DFT results

- ordered Nb$_{0.8}$Ta$_{0.2}$N (P-6m2), uniaxial strain ∥ [0001]: -2%: PET-OMAD-S (machine-learned potential) total energy per atom referenced to zero strain 7.967 meV/atom, σ (uniaxial, tension positive) -12.34 GPa
- NbTaO$_5$ (P2$_1$/m), shear strain of +2.25% between the [100] and [010] directions: PET-OMat-S (machine-learned potential) total energy per atom referenced to zero strain 1.207 meV/atom, shear stress τ 1.183 GPa
- InGaSe2, sheet, +0.75% biaxial strain in its plane: MACE-MPA-0 (machine-learned potential) total energy per atom referenced to zero strain 0.916 meV/atom, average in-plane stress σ$_{2D}$ (+ tensile, − compressive) 0.565 N/m
- Al$_5$GaN$_6$ (P31m), (11-20) plane strained biaxially by +1%: DFT (PBE) total energy per atom referenced to zero strain 2.614 meV/atom, average in-plane stress (tensile positive) 3.854 GPa